DFT results

At the DFT-HSE06 level, double perovskite Ca2CoWO6 shows a computed largest E<sub>g</sub> near the Fermi energy of 3.076 eV, a computed ε(lowest unoccupied) − ε(highest occupied) of 3.076 eV and a largest single-site spin moment (m<sub>max</sub>) of 2.696 μB.
At the r²SCAN+rVV10 level, a neutral H-site vacancy (10-fold site) in NaCaLuH<sub>6</sub> in P-6 (27 atoms/cell) shows a computed largest E<sub>g</sub> near the Fermi energy of 2.087 eV and a computed ε(lowest unoccupied) − ε(highest occupied) of 1.024 eV.
According to DFT-HSE06, a neutral Ga-on-P antisite defect (site 2 of 3) in InGa<sub>5</sub>P<sub>6</sub> in P-4m2 (24 atoms/cell) (remark: doubtful) has a computed largest E<sub>g</sub> near the Fermi energy of 0.458 eV.
At the M06-2X level, 3R beta-CuCNS in R3m shows a computed largest E<sub>g</sub> near the Fermi energy of 6.021 eV and a computed ε(lowest unoccupied) − ε(highest occupied) of 6.021 eV. Experimentally, it has an optical gap of 3.6 eV (β, p-type, absorption edge at 345 nm, diffuse reflectance).